According to MACE-MPA-0 (machine-learned potential), Ca3Zn2Ga (P-3m1) has an elastic constant C44 of 21.47 GPa, a Poisson's ratio (Hill average) of 0.193, a longitudinal speed of sound in a polycrystal of 4.182 km/s, a transverse speed of sound in a polycrystal of 2.580 km/s and an elastic Debye temperature of 290.1 K. At the MACE-MPA-0 (machine-learned potential) level, tetragonal GaTaO4 (I41md, tetragonal) shows an elastic constant C44 of 94.10 GPa, a Poisson's ratio (Hill average) of 0.292, a longitudinal speed of sound in a polycrystal of 6.391 km/s, a transverse speed of sound in a polycrystal of 3.465 km/s and an elastic Debye temperature of 514.1 K. At the PET-OMat-S (machine-learned potential) level, tetragonal Sc3Ir2Sn (P4/mmm, tetragonal) shows an elastic constant C44 of 34.14 GPa, a Poisson's ratio (Hill average) of 0.314, a longitudinal speed of sound in a polycrystal of 4.153 km/s, a transverse speed of sound in a polycrystal of 2.165 km/s and an elastic Debye temperature of 269.5 K. According to MACE-MPA-0 (machine-learned potential), tetragonal FeRh2Ge (I4/mmm, tetragonal) has an elastic constant C44 of 85.81 GPa, a Poisson's ratio (Hill average) of 0.348, a longitudinal speed of sound in a polycrystal of 5.442 km/s, a transverse speed of sound in a polycrystal of 2.629 km/s and an elastic Debye temperature of 366.9 K. At the MACE-MPA-0 (machine-learned potential) level, trigonal Nb3WCN3 (P3m1, trigonal) shows an elastic constant C44 of 96.93 GPa, a Poisson's ratio (Hill average) of 0.330, a longitudinal speed of sound in a polycrystal of 7.374 km/s, a transverse speed of sound in a polycrystal of 3.719 km/s and an elastic Debye temperature of 561.6 K. According to PET-OMat-S (machine-learned potential), rhombohedral In3GaAl2P3Sb2As (R3, rhombohedral) has an elastic constant C44 of 22.74 GPa, a highest zone-centre vibration of the computed cell of 325.2 cm⁻¹, an energy of mixing from In4Al2P3Sb2As and Ga4Al2P3Sb2As in the R3 structure of 36.64 meV/atom, a Poisson's ratio (Hill average) of 0.286, a Vickers hardness (empirical estimate) of 3.866 GPa and a longitudinal speed of sound in a polycrystal of 4.352 km/s. According to PET-OMAD-S (machine-learned potential), hexagonal SrCu2Sn (P63/mmc, hexagonal) has an elastic constant C44 of 15.84 GPa, a Poisson's ratio (Hill average) of 0.264, a longitudinal speed of sound in a polycrystal of 3.729 km/s, a transverse speed of sound in a polycrystal of 2.112 km/s and an elastic Debye temperature of 248.6 K. According to MEAM (force field), hexagonal Mn5Co (P-62m, hexagonal) has an elastic constant C44 of 31.79 GPa, a Poisson's ratio (Hill average) of 0.378, a longitudinal speed of sound in a polycrystal of 5.121 km/s, a transverse speed of sound in a polycrystal of 2.268 km/s and an elastic Debye temperature of 332.2 K. According to Stillinger-Weber (force field), tetragonal Hg2ZnSTe2 (I-4m2, tetragonal) has an elastic constant C44 of 21.36 GPa, a Poisson's ratio (Hill average) of 0.348, a longitudinal speed of sound in a polycrystal of 3.197 km/s, a transverse speed of sound in a polycrystal of 1.545 km/s and an elastic Debye temperature of 168.6 K. According to PET-OMAD-S (machine-learned potential), orthorhombic ordered Hf0.5Ti1.5Ge (Fmm2, orthorhombic) has an elastic constant C44 of 72.04 GPa, a Poisson's ratio (Hill average) of 0.302, a longitudinal speed of sound in a polycrystal of 5.056 km/s, a transverse speed of sound in a polycrystal of 2.692 km/s and an elastic Debye temperature of 351.4 K. At the PET-OMAD-S+D3(BJ) (machine-learned potential) level, tetragonal AgIn5Se8 (P-42m, tetragonal) shows an elastic constant C44 of 12.97 GPa, a Poisson's ratio (Hill average) of 0.332, a longitudinal speed of sound in a polycrystal of 3.123 km/s, a transverse speed of sound in a polycrystal of 1.567 km/s and an elastic Debye temperature of 176.0 K. According to PET-MAD-S 1.6 (machine-learned potential), La2S3 (R-3c) has an elastic constant C44 of 19.05 GPa, a Poisson's ratio (Hill average) of 0.347, a longitudinal speed of sound in a polycrystal of 4.337 km/s, a transverse speed of sound in a polycrystal of 2.096 km/s and an elastic Debye temperature of 226.1 K. Experimentally, La2S3 (γ, Th3P4-defect structure, I-43d) has a Debye temperature of 285 K.